DFT results

initially bare rutile SnO2(110), after adsorbing 4.7 HBr per nm², reaction HBr(g) → HBr(surface, split or whole), 1.29 nm² cell / rev-vdW-DF2//r2SCAN+rVV10 (remark: not checked against measurements; sensitive to the slab's thickness) / ΔE<sub>r</sub> averaged over coverage from 0 to this value: -1.88 eV / interval-averaged reaction energy (coverage from 3.1/nm² to the current coverage): -1.39 eV
Cl-substituted SrO-terminated tetragonal SrTiO<sub>3</sub>(001), initially bare, with 7.4 O per nm² each swapped for 2 Cl, reaction O(surface) + 2 HCl(g) → 2 Cl(surface) + H2O(g), 1.21 nm² cell / rev-vdW-DF2//r2SCAN+rVV10 (remark: not checked against measurements; a rebuilt layer, which a real surface needn't reach) / ΔE<sub>r</sub> averaged over coverage from 0 to this value: -1.91 eV / interval-averaged reaction energy (coverage from 5.0/nm² to the current coverage): -1.08 eV
W(110)-(2×1)-O (0.5 ML, threefold hollow sites) after adsorption of 3.5 F atoms/nm², reaction F(g) → F(surface), 1.13 nm² cell / r2SCAN+rVV10 (remark: this method missed its lab check) / ΔE<sub>r</sub> averaged over coverage from 0 to this value: -4.94 eV
diamond(111), with one H on each top C atom, after replacing 9.1 H per nm² by Cl, reaction H(surface) + 1/2 Cl2(g) → Cl(surface) + 1/2 H2(g), 0.88 nm² cell / RPBE//r2SCAN+rVV10 (remark: r2SCAN+rVV10 missed its lab check on metals) / ΔE<sub>r</sub> averaged over coverage from 0 to this value: 0.81 eV
initially bare GaN(10-10), after adsorbing 12.2 H per nm², reaction H(g) → H(surface), 0.99 nm² cell / HSE06//r2SCAN+rVV10 (remark: not checked against measurements) / ΔE<sub>r</sub> averaged over coverage from 0 to this value: -3.21 eV
β-Si<sub>3</sub>N<sub>4</sub>(10-10) with 4.5 NH<sub>2</sub> and 4.5 NH per nm², in which F has replaced 4.5 NH<sub>2</sub> per nm², reaction NH2(surface) + 1/2 F2(g) → F(surface) + 1/2 N2(g) + H2(g), 1.32 nm² cell / HSE06//r2SCAN+rVV10 (remark: not checked against measurements) / ΔE<sub>r</sub> averaged over coverage from 0 to this value: -2.82 eV
bare Rh(111) following sulfur adsorption, 1.3 × 10¹⁴ cm⁻² S added, reaction H2S(g) → S(surface) + H2(g), 0.75 nm² cell / r2SCAN+rVV10 (remark: this method missed its lab check; r2SCAN+rVV10's magnetism here may be an artefact) / ΔE<sub>r</sub> averaged over coverage from 0 to this value: -2.51 eV
bare Au(111) following oxygen adsorption, 27.5 × 10¹⁴ cm⁻² O added, reaction O(g) → O(surface), 0.87 nm² cell / r2SCAN+rVV10 (remark: this method missed its lab check; a rebuilt layer, which a real surface needn't reach) / ΔE<sub>r</sub> averaged over coverage from 0 to this value: -2.97 eV
rearranged form of α-cristobalite SiO2(101) with NH2, after adsorbing 2.5 HCl per nm², reaction HCl(g) → HCl(surface, split or whole), 1.63 nm² cell / r2SCAN+rVV10 (remark: not checked against measurements; the surface is metastable, as it has a lower form) / ΔE<sub>r</sub> averaged over coverage from 0 to this value: -1.01 eV / interval-averaged reaction energy (coverage from 1.2/nm² to the current coverage): -1.09 eV
Br/GaAs(110) with 1.5 Br atoms nm⁻² adsorbed on the originally clean surface, reaction HBr(g) → Br(surface) + 1/2 H2(g), 1.35 nm² cell / r2SCAN+rVV10 (remark: this method missed its lab check on metals) / ΔE<sub>r</sub> averaged over coverage from 0 to this value: -0.95 eV
Br/Si(111), coverage 3.9 Br nm⁻², adsorbed on the clean 2×2 adatom/rest-atom reconstruction, reaction HBr(g) → Br(surface) + 1/2 H2(g), 1.53 nm² cell / rev-vdW-DF2//r2SCAN+rVV10 (remark: r2SCAN+rVV10 missed its lab check on metals) / ΔE<sub>r</sub> averaged over coverage from 0 to this value: -1.77 eV
bare Ir(100) following sulfur adsorption, 3.4 × 10¹⁴ cm⁻² S added, reaction 1/2 S2(g) → S(surface), 1.18 nm² cell / rev-vdW-DF2//r2SCAN+rVV10 (remark: r2SCAN+rVV10 missed its lab check) / ΔE<sub>r</sub> averaged over coverage from 0 to this value: -3.56 eV / interval-averaged reaction energy (coverage from 0.9/nm² to the current coverage): -3.57 eV